Computed values

TiNbAu (#129); DFT-LDA; cell volume per atom: 16 Å³ per atom
YTaAl4 (#216); GGA-PBEsol; cell volume per atom: 17 Å³ per atom